{"formula": "amorphous form of InGaZnO₄", "case": "Zn atom (with a share of the trapped electrons; neighbours O at 1.97 and 2.03 Å; nearest metal Zn at 2.47 Å; 1.23 Å from the defect) at an O vacancy with one H 2.7 Å away (charge -1; as H on metal; the missing O was bonded to 1 In and 2 Zn; the metals nearest to the vacant site are Zn at 1.2 Å, Zn at 1.8 Å, In at 2.3 Å, Ga at 2.9 Å and Ga at 2.9 Å)", "xc": "DFT-r2SCAN", "remark": "a learned potential made the glass; metals trap two of the electrons, and in HSE06 such forms are almost never as stable as charge +1", "number of s electrons gained within the atom's sphere on introducing the defect": 0.18}